DFT results

## zinc-blende GaAs (F-43m), Ga on As's site next to Ga on As's site, charge -2, atom: Ga with 4 Ga at 2.37 to 2.50 Å, part of the defect
r2SCAN ΔSCF results
remark: such values missed their lab check, which had only other elements; one k-point can split like atoms by about 0.3 eV
initial-state contribution to the Ga 2p core-level shift relative to the perfect crystal: -1.25 eV